Calculated properties

first transition state in the aqueous cleavage of the Hf-O bond of Hf(OH)3-OSi(OH)3 (a cluster model of a silicate of Hf) by HF, 3 further explicit waters, etchant at 1 mol/L, a path on which the metal first binds the new group; at this point: Hf-F forms by ωB97M-V/SMD//B3LYP-D4 => WBI(Hf–O_leaving) 0.69, Wiberg bond order of the Hf–F bond being formed 0.11
second transition state in the aqueous cleavage of the Hf-O bond of Hf(OH)3-OY(OH)2(H2O) (a cluster model of doped or mixed HfO2) by H3PO4, 3 further explicit waters, etchant at 1 mol/L, a path on which the metal first binds the new group; at this point: H transfer by ωB97M-V/SMD//B3LYP-D4 => WBI(Hf–O_leaving) 0.31, intrinsic atomic orbital (IAO) charge on the Hf center 1.73 e, IAO-derived partial atomic charge on the O being displaced -0.74 e
the third transition state in the aqueous cleavage of the Hf-O bond of Hf(OH)3-OAl(OH)2(H2O) (a cluster model of doped or mixed HfO2) by H2O2 (keeping its O-O bond), 3 further explicit waters, etchant at 1 mol/L, a path on which the metal first binds the new group; at this point: 3 H transfers by ωB97M-V/SMD//B3LYP-D4 => WBI(Hf–O_leaving) 0.39, intrinsic atomic orbital (IAO) charge on the Hf center 1.70 e, IAO-derived partial atomic charge on the O being displaced -0.86 e
the second transition state in the aqueous cleavage of the Hf-O bond of Hf(OH)2F-OHf(OH)3 (a cluster model of HfO2) by H3PO4, 3 further explicit waters, etchant at 1 mol/L, a path on which the metal first binds the new group; at this point: H transfer by ωB97M-V/SMD//B3LYP-D4 => WBI(Hf–O_leaving) 0.55, IAO-derived partial atomic charge on the O being displaced -0.83 e
Hf(OH)3-OHf(OH)3 cluster model of HfO2 at the first transition state of hafnium–oxygen bond scission by HF2⁻ in water, 4 further explicit waters, etchant at 1 mol/L, a path on which the metal first binds the new group; at this point: Hf-F forms by ωB97M-V/SMD//B3LYP-D4 => WBI(Hf–O_leaving) 0.49, intrinsic atomic orbital (IAO) charge on the Hf center 1.74 e, IAO-derived partial atomic charge on the O being displaced -0.81 e, Wiberg bond order of the Hf–F bond being formed 0.10